DFT results

An ordered monolayer of the carboxylic acid C3H6O2 (R-COOH → RCOO* + ½ H2, R = ethyl) on bare Cu(100) surface (2-molecule cell, 4.51 molecules/nm²) was studied in r2SCAN+rVV10 on rev-vdW-DF2 geometries (remark: this kind of calculation missed its lab check; such changes were mostly too negative), where its work function shift relative to the uncoated surface equals -0.88 eV.
An ordered monolayer of the thiol C11H24S (R-SH → RS* + ½ H2, R = undecyl) on bare Co(0001) (5.44 molecules per nm², 2 per cell) was studied in rev-vdW-DF2 (remark: this kind of calculation missed its lab check; such changes were mostly too negative), where its work function shift relative to the uncoated surface equals -1.73 eV.
Within optB88-vdW on rev-vdW-DF2 geometries, an ordered monolayer of the thiol C12H26S (R-SH → RS* + ½ H2, R = dodecyl) on bare Ag(111) (4.63 molecules per nm², 1 per cell) (remark: this kind of calculation missed its lab check; without the metal adatoms that real thiolates bind; such changes were mostly too negative; noisy by about 0.05 eV) is found to have a work function shift relative to the uncoated surface of -0.57 eV.
An ordered monolayer of the thiol C2H6S (R-SH → RS* + ½ H2, R = ethyl) on bare TiN(100) surface (1-molecule cell, 3.74 molecules/nm²) was studied in rev-vdW-DF2 (remark: this kind of calculation missed its lab check; such changes were mostly too negative), where its work function shift relative to the uncoated surface equals 0.84 eV.
An ordered monolayer of the alcohol C10H5F17O (R-OH → RO* + H*, R = 1H,1H,2H,2H-perfluorodecyl, H* on a surface anion) on unmodified WO$_{3}$(001) in the monoclinic phase (2-molecule cell, 3.69 molecules/nm²) was studied in rev-vdW-DF2 (remark: this kind of calculation missed its lab check; such changes were mostly too negative; protons moved, so the layer isn't quite the equation's product), where its change in work function after coating, taken as the vacuum-level step with band bending neglected equals -0.40 eV.
An ordered monolayer of the aminosilane C8H21NSi (O-H* + R-SiMe2(NMe2) → O-SiMe2R* + HNMe2, R = butyl) on α-quartz SiO$_{2}$(0001) surface with a geminal silanol density of 9.7 nm⁻² (2-molecule cell, 2.44 molecules/nm²) was studied in BEEF-vdW on rev-vdW-DF2 geometries (remark: this kind of calculation missed its lab check; such changes were mostly too negative), where its change in work function after coating, taken as the vacuum-level step with band bending neglected equals -0.95 eV.
Within BEEF-vdW on rev-vdW-DF2 geometries, an ordered monolayer of the thiol C2H6S (R-SH → RS* + H*, R = ethyl, H* on a surface anion) on bare Cu2O(111) (4.84 molecules per nm², 3 per cell) (remark: this kind of calculation missed its lab check; such changes were mostly too negative; a non-stoichiometric surface may be more stable; the molecules pull a cation off the surface, and may etch it) is found to have a change in work function after coating, taken as the vacuum-level step with band bending neglected of -1.39 eV.
An ordered monolayer of the carboxylic acid C3H6O2 (R-COOH → RCOO* + ½ H2, R = ethyl) on bare Ru(0001) surface (2-molecule cell, 4.54 molecules/nm²) was studied in r2SCAN+rVV10 on rev-vdW-DF2 geometries (remark: this kind of calculation missed its lab check; such changes were mostly too negative), where its work function shift relative to the uncoated surface equals -1.65 eV.
Within optB88-vdW on rev-vdW-DF2 geometries, an ordered monolayer of the phosphonic acid C8H19O3P (R-PO(OH)2 → RPO3H* + H*, R = octyl, H* on a surface anion) on unmodified ZrO$_{2}$($\bar{1}$11) in the monoclinic phase (2-molecule cell, 4.51 molecules/nm²) (remark: this kind of calculation missed its lab check; such changes were mostly too negative; a proton has passed between the heads, so the equation gives their average form) is found to have a change in work function after coating, taken as the vacuum-level step with band bending neglected of -1.17 eV.
Within optB88-vdW on rev-vdW-DF2 geometries, an ordered monolayer of the thiol C18H38S (R-SH → RS* + ½ H2, R = octadecyl) on bare Pt(111) surface (2-molecule cell, 4.28 molecules/nm²) (remark: this kind of calculation missed its lab check; such changes were mostly too negative; noisy by about 0.05 eV) is found to have a work function shift relative to the uncoated surface of -2.22 eV.
Within optB88-vdW on rev-vdW-DF2 geometries, an ordered monolayer of the thiol C11H24S (R-SH → RS* + H*, R = undecyl, H* on a surface anion) on bare anatase TiO2(101) (5.17 molecules per nm², 2 per cell) (remark: this kind of calculation missed its lab check; such changes were mostly too negative; protons moved, so the layer isn't quite the equation's product) is found to have a change in work function after coating, taken as the vacuum-level step with band bending neglected of -1.40 eV.
An ordered monolayer of the phosphonic acid C10H6F17O3P (R-PO(OH)2 → RPO3H* + H*, R = 1H,1H,2H,2H-perfluorodecyl, H* on a surface anion) on unmodified HfO$_{2}$($\bar{1}$11) in the monoclinic phase (3-molecule cell, 3.44 molecules/nm²) was studied in r2SCAN+rVV10 on rev-vdW-DF2 geometries (remark: this kind of calculation missed its lab check; such changes were mostly too negative), where its change in work function after coating, taken as the vacuum-level step with band bending neglected equals 0.50 eV.
Within optB88-vdW on rev-vdW-DF2 geometries, an ordered monolayer of the phosphonic acid C6H6F9O3P (R-PO(OH)2 → RPO3H* + ½ H2, R = 1H,1H,2H,2H-perfluorohexyl) on bare W(110) surface (1-molecule cell, 2.83 molecules/nm²) (remark: this kind of calculation missed its lab check; such changes were mostly too negative; noisy by about 0.05 eV) is found to have a work function shift relative to the uncoated surface of -1.70 eV.
Within optB88-vdW on rev-vdW-DF2 geometries, an ordered monolayer of the thiol C12H26S (R-SH → RS* + ½ H2, R = dodecyl) on bare Ta(110) surface (2-molecule cell, 5.21 molecules/nm²) (remark: this kind of calculation missed its lab check; such changes were mostly too negative; noisy by about 0.05 eV) is found to have a work function shift relative to the uncoated surface of -2.34 eV.
Within r2SCAN+rVV10 on rev-vdW-DF2 geometries, an ordered monolayer of the thiol C7H8S (R-SH → RS* + ½ H2, R = benzyl) on bare Au(111) (3.43 molecules per nm², 1 per cell) (remark: this kind of calculation missed its lab check; without the metal adatoms that real thiolates bind; such changes were mostly too negative; without the herringbone reconstruction) is found to have a work function shift relative to the uncoated surface of -1.19 eV.
An ordered monolayer of the phosphonic acid C10H6F17O3P (R-PO(OH)2 → RPO3H* + H*, R = 1H,1H,2H,2H-perfluorodecyl, H* on a surface anion) on clean alpha-Al$_{2}$O$_{3}$ (0001) (1-molecule cell, 2.56 molecules/nm²) was studied in rev-vdW-DF2 (remark: this kind of calculation missed its lab check; such changes were mostly too negative; protons moved, so the layer isn't quite the equation's product; includes a rearrangement of the surface), where its change in work function after coating, taken as the vacuum-level step with band bending neglected equals 1.39 eV.